According to r2SCAN+rVV10, Cs₂PtC₂(101̄0) [P3̄m1] on a Ta₃N₅(110) [Cmcm] substrate has a work of interfacial separation of 0.500 J/m^2, a shortest nearest-neighbor distance across the interface of 3.20 Å and an interfacial dipole energy of -2.32 eV. According to r2SCAN+rVV10, P63/mmc Zr(10-11) on Fm-3m CaS(100), fit 2 (remark: this method failed a lab check: work of separation) has a work of interfacial separation of 1.15 J/m^2. According to r2SCAN+rVV10 with HSE06 band edges, CaCl₂(110) [Pnnm] on an InGaSb₂(112) [P4̄m2] [zincblende (110)] substrate has a barrier height for holes going from CaCl₂ to InGaSb₂ of -3.94 eV and a barrier height for electrons going from InGaSb₂ to CaCl₂ of 2.99 eV. At the r2SCAN level, tetragonal CuHfSiAs (P4/nmm) shows a r²SCAN adhesion energy per unit area on zinc (0001) of 1.15 J/m^2, a r2SCAN interface energy with Zn(0001) of 0.61 J/m^2 and a wetting ratio with the zinc (0001) surface calculated using the r²SCAN meta-GGA of 1.473.